Calculated properties

Task: estimate the DFT-PBEsol result for a (100) surface slab of MoAl (thickness ≈ 8 Å, Pt substituted for the outermost Al).
Answer: E_vac − EF 4.18 eV

Q: What does DFT-HSE06 give for a (110)-oriented surface of MgZrPdCu (space group F4̄3m) (13.6 Å slab)?
A: The E_vac − EF is 3.72 eV.

Q: What does optB88-vdW give for a (110) surface slab of Hf₂RhZn (thickness ≈ 9 Å, Ir substituted for the outermost Rh)?
A: The E_vac − EF is 4.51 eV.

Task: estimate the DFT-PBEsol result for a (101)-oriented surface of Sc₅RhAg₄ (space group P4/mmm) (13.0 Å slab).
Answer: E_vac − EF 3.49 eV